First-principles data

formula, space group, method, result
HgBeS2, Cm, r²SCAN, effective hole mass parallel to b 0.26 mₑ; mh at 13° to the (001) plane normal 1.1 mₑ; effective hole mass along a direction 13° from the a axis 9.0 mₑ
TaTe4I, P-1, r2SCAN+rVV10, mh* at 7° from [011] 0.37 mₑ; mh at 20° to the (100) plane normal 1.2 mₑ; mh* at 10° from [1−11] 1.5 mₑ
KCu3S2, C2/m, r²SCAN, effective hole mass parallel to b 0.32 mₑ; mh at 24° to the (001) plane normal 3.8 mₑ; effective mass of holes in the [10−1] direction 11 mₑ
Rb2WBr4F2, C2/m, r2SCAN+U+rVV10, mh at 3° to the (100) plane normal 2.8 mₑ; effective hole mass parallel to b 7.4 mₑ; hole mass 3° off the c-axis 14 mₑ
Y2GeNbN5, Cmc21, r²SCAN, "m*h,∥c 0.62 mₑ; hole effective mass along a 0.81 mₑ; effective hole mass parallel to b 1.9 mₑ"
CaCuO2, C2/m, r²SCAN, effective hole mass parallel to b 1.1 mₑ; hole mass 5° off the c-axis 19 mₑ
K3ZnCl5, I4/mcm, r2SCAN+rVV10, "effective hole mass parallel to the ab plane 5.0 mₑ; m*h,∥c 5.5 mₑ"
SiH3Te, P-1, r2SCAN+rVV10, effective hole mass parallel to b 0.032 mₑ; mh* at 20° from [10−1] 12 mₑ; mh* at 5° from [101] 27 mₑ